formula  space group  system  method  remark  log₁₀ of the oxygen self-diffusion coefficient (or its upper limit) from molecular dynamics with a DFT-corrected interatomic potential at 1200 K with 2% of O sites vacant [cm²/s]  log₁₀ σ_O (ionic, 1200 K, 2% of O sites vacant, value or upper limit) [log₁₀ of S/cm]
Zn2La2O5  Pnma, orthorhombic  element: O, temperature: 1200, vacancies: 2  PET-MAD corrected by r²SCAN+U, by classical dynamics  -  -6.42  -0.41
cubic pyrochlore bismuth pyrotitanate  -  element: O, temperature: 1200, vacancies: 2  PET-MAD corrected by r²SCAN+U, by classical dynamics  an upper limit  -8.55  -2.72